Mn4FeGe (space group C2/m) by DFT (r2SCAN) → net spin moment 0.00 μB/atom
monoclinic AgGaSeS (space group Cc), temperature: 300 by Boltzmann equation in PBEsol → average phonon thermal conductivity at 300 K from Boltzmann transport with the PBEsol functional 0.90 W/(m·K), smallest eigenvalue of κ_lat (PBEsol, phonon BTE, T = 300 K) 0.82 W/(m·K), ratio of highest to lowest directional lattice thermal conductivity at 300 K from the Boltzmann transport equation with PBEsol 1.23, phonon ⟨Γ/ω⟩ at 300 K (PBEsol, BTE) 3.87 %, relative contribution of phonon coherences to the lattice thermal conductivity at 300 K (BTE, PBEsol) 11.65 %